Simulation summary

Within r2SCAN, diffusion of Re along the (10-11)[1-210] symmetric tilt GB in hcp Ru (remark: this method missed its lab check) is found to have an energy of substitutional Re above the most favourable Re configuration there of 0.00 eV and an energy of the Re–vacancy pair on the Ru lattice sites above the Re ground-state configuration there of 1.96 eV.
Re diffusion in bulk bcc W was studied in r2SCAN (remark: this method missed its lab check), where its energy of substitutional Re above the most favourable Re configuration there equals 0.00 eV and its energy of the Re–vacancy pair on the W lattice sites above the Re ground-state configuration there equals 3.34 eV.